With HSE06 on r²SCAN geometries, we obtain for an O atom (bonded to 3 In; 3.95 Å from the defect) at interstitial H (charge -1; as a hydroxyl; nearest metals Ga at 2.5 Å, Zn at 2.5 Å, Ga at 2.9 Å, Zn at 2.9 Å and Zn at 3.2 Å) in low-density a-InGaZnO4 (ρ = 4.75 g/cm³) (remark: such values missed their lab check; a learned potential made the glass; metals trap two of the electrons, and in HSE06 such forms are almost never as stable as charge +1; includes a lasting rearrangement of the glass) an oxygen-17 quadrupolar coupling C_Q of -5.33 MHz.

With r²SCAN with semicore states, we obtain for an O atom (bonded to 2 In and 2 Zn at 1.92 to 2.17 Å) in non-crystalline In–Ga–Zn oxide with [In]:[Ga]:[Zn] = 2:1:1 (defect-free, quenched sample 3) (remark: such values missed their lab check; a learned potential made the glass) an oxygen-17 quadrupolar coupling C_Q of 0.72 MHz.

Calculations on an O atom (bonded to 3 In and 1 Zn; 3.51 Å from the defect) at an O vacancy holding one H (charge -1; as H on metal; the missing O was bonded to 1 In and 3 Zn; nearest metals Zn at 1.8 Å, Zn at 2.2 Å, In at 2.3 Å, Zn at 2.5 Å and Zn at 3.1 Å) in amorphous oxide of In and Zn in the atomic ratio 1:5 with HSE06 on r²SCAN geometries (remark: such values missed their lab check; a learned potential made the glass; it may ionize in a larger cell; metals trap two of the electrons, and in HSE06 such forms are almost never as stable as charge +1) yield an oxygen-17 quadrupolar coupling C_Q of 2.66 MHz.

Calculations on an O atom (bonded to 2 In and 1 Ga at 1.85 to 2.17 Å) in non-crystalline In–Ga–Zn oxide with [In]:[Ga]:[Zn] = 4:1:1 (defect-free, quenched sample 2) with LAK on r²SCAN geometries (remark: such values missed their lab check; a learned potential made the glass) yield an oxygen-17 quadrupolar coupling C_Q of 4.01 MHz.